1. the reaction MoF6* + SiH3* → MoF5* + SiH3F* on Mo(110): harmonic transition-state theory on optB88-vdW//rev-vdW-DF2 (remark: the same calculation in rev-vdW-DF2 missed its lab check on barriers; only an estimate, as no saddle converged) log10 of the backward rate constant in s⁻¹ (300 °C, per site at unit coverages) -13.7
2. β-Si3N4, germanium replacing nitrogen, on the N site with 3 Si neighbours at a mean 1.74 Å, net spin 0 μB at charge +3 and 1 μB at charge +2, in a metastable form at charge +2: DD-r2SCAN (remark: it has rearranged away from the named sites; one charge is never the lowest (negative U); such values missed their lab check) relaxation energy (charge +3, from the geometry of charge +2) 1.11 eV, Huang Rhys factor (charge +3, from the geometry of charge +2) 50, effective phonon energy (charge +3, along the +3/+2 configuration coordinate) 19 meV, relaxation energy (charge +2, from the geometry of charge +3) 1.42 eV, Huang Rhys factor (charge +2, from the geometry of charge +3) 48, effective phonon energy (charge +2, along the +3/+2 configuration coordinate) 26 meV
3. α-quartz SiO2 [#154], osmium replacing silicon, net spin 2 μB at charge 0 and 3 μB at charge -1, in a metastable form at charge 0: hybrid DFT (HSE06) (remark: a lower electronic state was found; the carrier changes its orbital on the way; such barriers missed their lab check, and real ones can be far lower) classical capture barrier from the configuration-coordinate curves (electron capture at charge 0) 0.67 eV, Marcus capture barrier (electron capture at charge 0) 0.59 eV, Marcus capture barrier (hole capture at charge -1) 1.82 eV
4. Si in place of Hf at the 180° domain wall on (110) in polar orthorhombic (Pca21) Hf0.5Zr0.5O2, with the tetragonal pattern reversed and the polar layers in register, cations ordered in planes that alternate along c, charge 0, defect at (0.5, 0.5, 0) of the non-polar parent's cell, one defect per 74 Å² of wall: HSE06 on r2SCAN+rVV10 geometries (remark: not checked against measurements) binding energy to the wall (positive if they attract) 0.404 eV, size of its energy difference between the two domains 0.001 eV
5. HP-LaPtSn, r2SCAN structure: r2SCAN + Boltzmann transport with a constant mean free path (remark: not checked against measurements) transverse orbital magnetoresistance Δρ/ρ (averaged over three axes, with field times mean free path at 100 T nm) 1.2 %, transverse orbital magnetoresistance Δρ/ρ (averaged over three axes, with field times mean free path at 1000 T nm) 51 %, longitudinal orbital magnetoresistance Δρ/ρ (averaged over three axes, with field times mean free path at 100 T nm) 0.26 %, longitudinal orbital magnetoresistance Δρ/ρ (averaged over three axes, with field times mean free path at 1000 T nm) 5.3 %
6. Hf2S [#194], r2SCAN structure: r2SCAN + Boltzmann transport with a constant relaxation time (remark: this method missed its lab check on Hall coefficients for a constant mean free path) ordinary weak-field Hall coefficient at 295 K (negative if electron-like) (field along a) -15.1 ×10⁻¹⁰ m³/C, ordinary weak-field Hall coefficient at 295 K (negative if electron-like) (field along c) 1.30 ×10⁻¹⁰ m³/C, ordinary weak-field Hall coefficient at 295 K (negative if electron-like) (averaged over directions) -9.62 ×10⁻¹⁰ m³/C
7. interstitial H in amorphous In-Ga-Zn oxide (In:Ga:Zn = 4:1:1), charge +1, as a hydroxyl whose O is bonded to In at 2.11 Å, In at 2.15 Å, with the next O 1.75 Å from H: DFT (r2SCAN) (remark: a learned potential made the glass; this method's wavenumbers just missed their lab check) harmonic O-H stretch wavenumber 3212 cm-1, O-H bond length 0.990 Å, Bader charge of H 0.62 e
8. [Y(NH3)(H2O)7]3+ in water, square antiprismatic, singlet: B3LYP-D4/C-PCM with no outer waters O-H bond length of the most positive H 0.971 Å, zero-point energy 540.9 kJ/mol, coordination number of Y 8
9. first transition state in the aqueous cleavage of the Si-N bond of Si(NH2)3-NHSiH3 (a cluster model of silicon nitride) by NH2OH (by its O), 3 further explicit waters, etchant at 1 mol/L, associative path; at this point: Si-O forms and H transfer: ωB97M-V/SMD//B3LYP-D4 Si-N Wiberg bond order (bond to the leaving group) 0.82, intrinsic atomic orbital charge on the central Si 1.75 e, intrinsic atomic orbital charge on the leaving N -1.18 e, Si-O Wiberg bond order (forming bond) 0.11
10. Al(CH3)ClF(ads) → Al(CH3)F(ads) + Cl(ads) on IrAl(110) with mixed Al/Ir termination: RPBE//rev-vdW-DF2 (remark: this method puts whole depositions too far uphill) reaction energy (each species adsorbed separately) 0.09 eV
11. formation of 2 OH* from H2O* and O* on the Rh(111) facet: harmonic transition-state theory on RPBE//rev-vdW-DF2 (remark: a lower minimum lies just before the saddle) log10 of the forward rate constant in s⁻¹ (200 °C, per site at unit coverages) 6.7, log10 of the forward rate constant in s⁻¹ (300 °C, per site at unit coverages) 7.7, log10 of the forward rate constant in s⁻¹ (400 °C, per site at unit coverages) 8.5
12. substitutional N on the O site in amorphous Ga-Zn-O (Ga:Zn = 1:1), at an O site originally bonded to Ga at 1.83 Å, Ga at 1.88 Å, Zn at 1.99 Å: hybrid DFT (HSE06) (remark: a learned potential made the glass; not checked against measurements, and a related check on crystals missed; the RPA puts such levels lower in energy; one site in one model) transition level below conduction band (+1/-1) 1.29 eV
13. H⁺ release from [Zn(C3H4N2)(H2O)5]²⁺ yielding [Zn(C3H4N2)(OH)(H2O)3]⁺ + H2O in water, ligand, in any protonation state: pyrazole: PBE0-D3(BJ)/SMD//B3LYP-D4 with no outer waters and a literature proton hydration energy (remark: the same calculation in ωB97M-V/SMD missed its lab check; the method's mean absolute error on like measurements is 4.1 log units) pKa at 25 °C 8.8
14. O2 as a molecular interstitial in an amorphous oxide with cation composition In:Zn = 5:1, at a site beside a void where it rests at charge 0 as a triplet O2 molecule, with O bonded to no metal, and O bonded to no metal, Fermi level at the conduction band minimum, against O2 gas: hybrid DFT (HSE06) (remark: a learned potential made the glass; not checked against measurements, and a related check on crystals missed; without dispersion; one site in one model) formation energy (charge 0) 1.53 eV, formation energy (charge -1) 1.42 eV, formation energy (charge -2) 1.42 eV
15. otherwise clean Si(001)-2×1 with one Ge atom replacing the atom at the nearest equivalent top site not bonded to the site, reaction GeH3* → GeH2* + H* (decomposition of an adsorbed fragment; the group's H moves to a surface Si atom that is three or more bonds from its site, and its Ge atom bonds to a surface Ge atom that is two bonds from its site) at the two atoms of one dimer (Si-GeH3 and Si-H), 2.36 nm² cell: r2SCAN+rVV10 (remark: a bare dimer is flat rather than buckled in some state) zero-point correction to the reaction energy 0.01 eV
16. amorphous Ta2O5 with 4.7 OH/nm², reaction O-H* + Ru(acac)2(CO)2 → O-Ru(acac)(CO)2* + Hacac (Ru(acac)2(CO)2 = bis(acetylacetonato)dicarbonylruthenium), 1.27 nm² cell: r2SCAN+rVV10 (remark: this method missed its lab check on barriers; crowded by its periodic images; one patch of a glass that a learned potential made; the saddle may be that of another motion; the slab has a lower form) activation barrier (from the adsorbed state) 1.42 eV, transition-state energy (relative to the separated reactants) -0.31 eV
17. amorphous indium-zinc oxide (1:1 In:Zn), O atom (bonded to 3 In; 2.98 Å from the defect) at an O vacancy holding one H (charge -1; as H on metal; the missing O was bonded to 4 In; nearest metals In at 1.9 Å, In at 2.1 Å, In at 2.3 Å, In at 2.6 Å and Zn at 3.1 Å): HSE06 on r2SCAN geometries (remark: such values missed their lab check; a learned potential made the glass; it may ionize in a larger cell; metals trap two of the electrons, and in HSE06 such forms are almost never as stable as charge +1) quadrupole coupling C_Q of ¹⁷O -3.68 MHz
18. gas-phase dissociative ionization e⁻ + Ru(allyl)Br(CO) → Ru(allyl)Br⁺ + CO + 2 e⁻: PBE0-D3(BJ)//ωB97X-D3(BJ) (remark: not checked against measurements; a ground state's spin is unsure) thermochemical threshold energy at 0 K 9.89 eV
19. Si(100)-(2×1):F with one F on each dimer atom, etch step F2(g) → F (on a further Si) + F (on its neighbour Ge and a further Si), with the surface's Ge-Si parted (the first reaction of F2 near the Si-Ge back bond of (*Ge)(*Si)SiF2; once the site has reacted with 1 F2; Ge in place of one of the site's Si neighbours), 1.18 nm² cell: r2SCAN+rVV10 (remark: the saddle may be that of another motion) zero-point correction to the activation barrier (from the adsorbed state) -0.01 eV, zero-point correction to the transition-state energy (relative to the separated reactants) 0.01 eV
20. OH-terminated 4H-SiC(0001) (one OH per surface Si atom), loss peak (mostly the O-H stretch of hydrogen-bonded OH bonded to Si) in the infrared difference spectrum (after less before, reacting groups only, field normal to the surface, 20 cm-1 line width) of the step O-H* + SiMe3(NMe2) → O-SiMe3* + HNMe2, 1.0 nm² cell: r2SCAN+rVV10 (remark: an idealized termination; the product may have lower forms) harmonic wavenumber 3647 cm-1
21. Si–N bond cleavage by aqueous OH⁻ in the silicon nitride cluster model Si(NH2)2(OH)-N(SiH3)2, 3 further explicit waters, etchant at 1 mol/L, associative path: ωB97M-V/SMD//B3LYP-D4 (remark: this method missed its lab check; ωB97M-V's Si-N barriers are far below those from measured etch rates) Gibbs energy barrier at 25 °C (largest rise from the reactants or any minimum reached first) 58.7 kJ/mol, log10 of the Eyring rate per bond in s⁻¹ (25 °C, 1 mol/L of etchant) 2.5, log10 of the second-order Eyring rate constant per bond in L mol⁻¹ s⁻¹ (25 °C, dilute limit) 3.9
22. polar Pca2₁ phase of HfO2 with 3.12 cat.% Mg and compensating vacancies on 1.56% of O sites, (111) film at -2% biaxial strain, one quasi-random Hf31MgO63 cell, single domain, axis 1 the long one and 3 along the polarization as counted from fluorite: r2SCAN+rVV10 (remark: not checked against measurements) piezoelectric constant d33,f of a clamped film (along its normal) -2.55 pm/V
23. Ir(111) with a terrace O density of 8.8 per nm², etch step *IrO + *O → IrO2(g) (the Ir is an adatom, and takes O from the terrace), 1.02 nm² cell: rev-vdW-DF2//r2SCAN+rVV10 (remark: not checked against measurements; the open-shell product is less sure) reaction energy (to the separated products) 2.05 eV
24. CO overlayer on ScSi(010) (mixed Sc/Si termination, c < a < b), 1.16 nm² cell: optB88-vdW//rev-vdW-DF2 (remark: not checked against measurements; the surface itself rearranges; the program warned about an electronic state) mean adsorption energy per adsorbate (negative if bound) (13.8 per nm²) -0.96 eV